At the GW (G0W0@r²SCAN) level, monoclinic SrGe2I6 in C2/m ((001) in-plane biaxial strain of -2%) shows a calculated smallest direct gap of 3.554 eV. According to hybrid DFT (HSE06), orthorhombic WGdO4 in Cmmm has a net magnetic moment of 1.33 μB/atom. According to PET-MAD-S 1.6 (machine-learned potential), monoclinic Ag4Ge2S4TeSe in Cm ((001) in-plane biaxial strain of -2%) has an energy relative to the unstrained cell of 4.184 meV/atom and a mean in-plane stress, positive in tension of -1.289 GPa. At the PET-OMat-S (machine-learned potential) level, Y3Au2Cd3 in P-62m shows a lowest optical phonon at the zone centre (negative if imaginary) of 50.69 cm⁻¹.